Computed values

Calculations on an H atom (neighbours Ga at 1.59 Å (which has 4 O); nearest O at 2.41 and 2.46 Å) at interstitial H (charge -1; as H on metal; nearest metals Ga at 1.6 Å, Zn at 2.3 Å, Zn at 2.5 Å, In at 3.1 Å and Ga at 3.1 Å) in a-InGaZnO<sub>4</sub> (cooling rate 270 K/ps) with LAK on r2SCAN geometries (remark: such values missed their lab check, which had only other elements; a learned potential made the glass; usually not the lowest form at this charge) yield a quadrupole coupling C_Q of ²H of 0.070 MHz and a field-gradient asymmetry η of 0.05.
With DFT (r2SCAN), we obtain for an H atom (of a hydroxyl; nearest O at 0.973 and 2.15 Å; its O has Zn at 1.98 Å (which has 5 O), In at 2.23 Å (5 O), In at 2.38 Å (6 O)) at interstitial H (charge -1; as a hydroxyl; nearest metals Zn at 2.4 Å, In at 2.6 Å, In at 2.6 Å, In at 3.0 Å and In at 3.0 Å) in amorphous multicomponent oxide with In, Ga and Zn cations in a mole ratio of 4:2:3 (remark: such values missed their lab check, which had only other elements; a learned potential made the glass; it may ionize in a larger cell; metals trap two of the electrons, and in HSE06 such forms are almost never as stable as charge +1; includes a lasting rearrangement of the glass) a quadrupole coupling C_Q of ²H of 0.278 MHz and a field-gradient asymmetry η of 0.07.